crystal & case & functional & remark & mean sum of IAO partial charges on the outer water molecules [e] \\
\hline
solute C$_2$H$_3$N$_3$ in liquid H2O & singlet, protonated at ring N; ligand, in any protonation state: 1,2,4-triazole & ωB97M-V/SMD//B3LYP-D4 with 12 explicit outer waters & - & -0.10 \\
aqueous [Co(H2O)6]²⁺ & octahedral, quartet & ωB97M-V/SMD//B3LYP-D4 with 12 explicit outer waters & - & 0.58 \\
[Mn(H$_2$O)$_6$]²⁺ complex in water & octahedral, sextet & ωB97M-V/SMD//B3LYP-D4 with 12 explicit outer waters & - & 0.58 \\
solute CH$_2$N$_4$ in liquid H2O & singlet, protonated at ring N; ligand, in any protonation state: tetrazolate & ωB97M-V/SMD//B3LYP-D4 with 12 explicit outer waters & - & -0.08 \\
aqueous [Au(OH)$_4$]⁻ ion & square planar, singlet & ωB97M-V/SMD//B3LYP-D4 with 12 explicit outer waters & - & -0.42 \\
C$_4$H$_5$O$_6$⁻ in aqueous solution & singlet, protonated at alcohol O ×2 and carboxyl O; ligand, in any protonation state: L-tartrate & ωB97M-V/SMD//B3LYP-D4 with 12 explicit outer waters & - & -0.23 \\
C$_3$H$_2$O$_4$ dianion in water & singlet; ligand, in any protonation state: malonate & ωB97M-V/SMD//B3LYP-D4 with 12 explicit outer waters & - & -0.64 \\
aqueous C6H12NO4⁻ & singlet, protonated at alcohol O ×2; ligand, in any protonation state: bicinate & ωB97M-V/SMD//B3LYP-D4 with 12 explicit outer waters & - & -0.49 \\
solute HNCS in liquid H2O & singlet, protonated at N; ligand, in any protonation state: thiocyanate & ωB97M-V/SMD//B3LYP-D4 with 12 explicit outer waters & a structure keeps a stray imaginary mode & 0.15 \\